Calculated properties

orthorhombic La4IrTe3 (Cmmm) by r²SCAN+rVV10 => elongation of the crystal's equilibrium form 1.01, flatness of the Wulff construction 1.012, proportion of the equilibrium particle surface occupied by the dominant facet type 63 %, area-weighted mean surface energy from the Wulff construction 0.65 J/m2, formation energy at a particle size of 5 nm -1.370 eV/atom, ECS sphericity 0.84
antifluorite Li2Se (Fm-3m) by r²SCAN+rVV10 => elongation of the crystal's equilibrium form 1, flatness of the Wulff construction 1, area-weighted mean surface energy from the Wulff construction 0.42 J/m2, formation energy at a particle size of 5 nm -1.354 eV/atom, ECS sphericity 0.846